DFT results

r2SCAN on HSE06 geometries predicts that Sc on Zr's site next to interstitial H in monoclinic ZrO2 in P21/c (charge -1, spin 1/2, about C1 symmetry, nucleus: Zr with 7 O at 2.09 to 2.26 Å, 3.35 Å from the atom with the most spin) (remark: not checked against measurements; this charge is never the stable one) has a quadrupole coupling eQVzz/h of ⁹¹Zr of -18.6 MHz.

PBEsol on HSE06 geometries predicts that La on Zr's site next to Sr on Hf's site in HfZrO4 in Pc (polar orthorhombic phase, Hf and Zr in alternate (001) planes, charge 0, spin 1/2, about C1 symmetry, nucleus: Zr with 8 O at 2.03 to 2.59 Å, 2.2 Å from the atom with the most spin) (remark: the defect's images may have set the spin's place) has a quadrupole coupling eQVzz/h of ⁹¹Zr of 40.9 MHz and a net spin on the atom (in its Voronoi cell) of -0.012 electrons.